DFT results

We ran ωB97M-V/SMD//B3LYP-D4 on Ge–Si hydrolysis (cluster: Ge(SiH3)3-SiH3, model for: SiGe, reagent and solvent: water) (3 further explicit waters, in pure water, direct path with no adduct) (remark: this method missed its lab check; ωB97M-V's barriers for Ge and SiGe are far above those from measured etch rates) and found that its free energy of activation ΔG_act (25 °C, max. rise from reactants or any prior minimum) is 210.8 kJ/mol and its common logarithm of the transition-state theory (TST) rate per bond per second in pure water at 25 °C is -24.1.

We ran DLPNO-CCSD(T)/CBS//B3LYP-D4 plus ωB97M-V/SMD solvation on the aqueous cleavage of the Si-O bond of Si(OH)3-OSi(OH)3 (a cluster model of SiO2) by water (1 further explicit water, in pure water, associative path) (remark: this method missed its lab check) and found that its free energy of activation ΔG_act (25 °C, max. rise from reactants or any prior minimum) is 117.2 kJ/mol and its common logarithm of the transition-state theory (TST) rate per bond per second in pure water at 25 °C is -7.7.

We ran r2SCAN-D4/SMD//B3LYP-D4 on the cleavage of the Si–Si bond in the Si cluster model SiF3-SiH3 by aqueous F⁻ (3 further explicit waters, etchant at 1 mol/L, associative path) (remark: this method missed its lab check) and found that its free energy of activation ΔG_act (25 °C, max. rise from reactants or any prior minimum) is 66.9 kJ/mol and its log₁₀(k_TST/s⁻¹) per bond (25 °C, [etchant] = 1 M) is 1.1.

We ran ωB97M-V/SMD//B3LYP-D4 on aq. Cl2 oxidation of Ge(SiH3)(OH)2-SiH3 (Ge-Si bond, SiGe cluster model) (3 further explicit waters, etchant at 1 mol/L, one-step oxidation) (remark: this method missed its lab check; ωB97M-V's barriers for Ge and SiGe are far above those from measured etch rates) and found that its free energy of activation ΔG_act (25 °C, max. rise from reactants or any prior minimum) is 81.1 kJ/mol, its log₁₀(k_TST/s⁻¹) per bond (25 °C, [etchant] = 1 M) is -1.4 and its decimal logarithm of the second-order Eyring rate coefficient per bond in dm³ mol⁻¹ s⁻¹ at 25 °C and infinite dilution is -1.4.